First-principles data

With SevenNet-0 (machine-learned potential), we obtain for BaSiOSe2 in P212121 (remark: without LO-TO splitting) a highest zone-center phonon frequency of 850 cm⁻¹.
Calculations on MgTi₃Co₄ in R-3m, No. 166 with SevenNet-0 (machine-learned potential) (remark: without LO-TO splitting) yield a highest zone-center phonon frequency of 280 cm⁻¹.
Calculations on LiHf₂N₃ in P-3m1, No. 164 with DFT-PBEsol (remark: without LO-TO splitting) yield a highest zone-center phonon frequency of 641 cm⁻¹.
Calculations on TiAgSi2 in P4/nmm with PET-OMat-S (machine-learned potential) (remark: without LO-TO splitting) yield a highest zone-center phonon frequency of 304 cm⁻¹.